{"formula": "CdCr2VO6", "sg": "R3", "case": "+2% uniaxial strain along [11-20]", "xc": "r2SCAN meta-GGA", "net magnetization [μB/atom]": 0.70}
{"formula": "GeSi5", "sg": "P-3m1", "xc": "HSEsol", "calculated minimum direct band gap [eV]": 1.720}
{"formula": "Sr4Al2C", "sg": "I41/amd", "xc": "GGA-PBEsol", "average volume per atom [Å³ per atom]": 30.0}
{"formula": "Ba2CdAuZn4", "sg": "Pm", "case": "using the Ca2CdAuZn4 cell parameters", "xc": "GGA-PBEsol", "remark": "doubtful: it relaxed to a cell whose proportions differ from the given one's by over 8%", "electronic density of states near the Fermi level (within about 0.2 eV) [states/eV per atom]": 0.512}
{"formula": "Al2B2NAs3", "sg": "Amm2", "xc": "vdW-DF3-opt1", "average volume per atom [Å³ per atom]": 15.3}
{"formula": "Ti3Nb3Pb2", "sg": "R32", "xc": "HSE06 hybrid DFT", "net magnetization [μB/atom]": 0.43}
{"formula": "delafossite copper indium oxide", "xc": "DFT-LDA", "lowest ω_opt(Γ) (< 0 if imaginary) [cm⁻¹]": 117.8}
{"formula": "Ba2UCoS6", "sg": "Fm-3m", "xc": "HSE06 hybrid DFT", "net magnetization [μB/atom]": 0.10}
{"formula": "TiCr5In2", "sg": "P-4m2", "xc": "OFR2", "enthalpy of formation [eV per atom]": 0.33}
{"formula": "Sr2Pt4Si3", "sg": "I-4m2", "xc": "OFR2", "remark": "doubtful: it includes the strain energy of another functional's geometry", "enthalpy of formation [eV per atom]": -0.87}
{"formula": "ScGaO3", "sg": "Pmn21", "xc": "GGA-PBEsol", "enthalpy of formation [eV per atom]": -2.54}
{"formula": "Nb3SbO8F4", "sg": "Pmm2", "xc": "GW (G0W0@r²SCAN)", "calculated energy gap [eV]": 3.77}